First-principles data

Crystal; Space group; Theory; Result
Ca₂RhO₄; Cmmm; DFT-r2SCAN; "field gradient Vzz (Ca) -3.39 ×10²¹ V/m²; field gradient's asymmetry (Ca) 0.53; quadrupole coupling size (Ca) 3.34 MHz; highest NQR line (Ca) 0.695 MHz; field gradient Vzz (Rh) 4.16 ×10²¹ V/m²; field gradient's asymmetry (Rh) 0.57"
AgPO₄; C2/c; DFT-r2SCAN; bulk modulus 32 GPa
La4TeS3; P63/mmc; r2SCAN+rVV10; "interband ε2 (3 eV) 4.3; interband ε2 (5 eV) 6.0"
LiBeB14; Imma; DFT-r2SCAN; states at the Fermi level 0.15 per eV per atom